DFT results

Compound  Theory  Interface separation energy [J/m2]  Shortest nearest-neighbour distance across the interface [Å]  Interface dipole [eV]
CaF$_{2}$(110) [Fm-3m] deposited on CdSe(110) [F-43m]  r2SCAN+rVV10  0.307  2.26  -1.06
NaCl(100) [Fm-3m] deposited on Bi$_{2}$SiO$_{5}$(100) [Cmc2$_{1}$]  r2SCAN+rVV10  0.728  2.29  -1.13
Pnma SrY2O4(001) on P-4m2 AlInP2(100) [zincblende (110)]  r2SCAN+rVV10  1.10  1.76  -1.51
Fm-3m SrF2(110) on P63/mmc CaIn2P2(10-10), fit 2  r2SCAN+rVV10  0.492  2.32  -1.49